Computed values

When wurtzite GaN co-doped with Mg (12.5% of cation sites) and Ge (12.5% of cation sites) (fully relaxed Ga36Mg6Ge6N48 supercell, one special quasi-random structure) is calculated with DFT (LDA) (remark: not checked against measurements), the a-axis lattice parameter is 3.170 angstrom and the c-axis lattice constant is 5.149 angstrom.

When an O atom (bonded to 1 In and 2 Ga; 3.27 Å from the defect) at an O vacancy (charge 0; the missing O was bonded to 1 In, 1 Ga and 2 Zn; nearest metals Ga at 1.6 Å, In at 1.7 Å, Zn at 2.4 Å, Zn at 2.5 Å and Zn at 3.5 Å) in amorphous In-Ga-Zn oxide (In:Ga:Zn = 4:1:1) is calculated with LAK on r2SCAN geometries (remark: such values missed their lab check; a learned potential made the glass), the ¹⁷O NMR quadrupolar coupling parameter C_Q is 4.83 MHz.

When a surface Ru atom (bonded to 6 Al and 4 Ru, and to Cl of the adsorbate; 0.1 Å above the adsorbate-free surface's top heavy atom; one of 2 alike) beside intact adsorbed SiMeCl3 on RuAl(110) (clean surface) (θ = 1.00 nm⁻²) is calculated with r2SCAN ΔSCF on r2SCAN+rVV10 geometries (remark: its lab check passed, but had no case like this; at best metastable, as a reacted form is lower), the ΔBE(Ru 3d5/2) vs. the substrate peak is 0.00 eV, the initial-state contribution to the substrate-referenced ruthenium 3d5/2 binding-energy shift is 0.11 eV and the final-state contribution to the Ru 3d5/2 core-level shift relative to the substrate peak is -0.11 eV.

When a Ta substitutional on Al in AlIn3As4 [P-43m] (atomically ordered alloy) is calculated with r2SCAN+rVV10, the d_NN(Ta–As) at q = +1 is 2.52 angstrom, the off-center distance of the Ta dopant, charge state +1 is 0.01 angstrom, the d_NN(Ta–As) at q = 0 is 2.54 angstrom and the off-center distance of the Ta dopant, charge state 0 is 0.00 angstrom.